Simulation summary

formula; space group; system; theory; cleavage energy [J/m2]
trigonal Zn2PBr; P3m1, #156; isolated sheet, 1 layer; PBE+D3(BJ); 0.3
monoclinic ordered W0.5Mo0.5Te2; Cm, #8; isolated sheet, 4 layers; r²SCAN+rVV10; 0.4
rhombohedral MoSTe; R3m, #160; isolated sheet, 2 layers; r²SCAN+D3(BJ); 0.6
monoclinic Bi3SbSe3Te3; Pm, #6; isolated sheet, 1 layer; PBE+D3(BJ); 0.4